First-principles data

SrThCl6 (space group R-3) / HSE06 (remark: without LO-TO splitting) / top optical phonon: 305 cm-1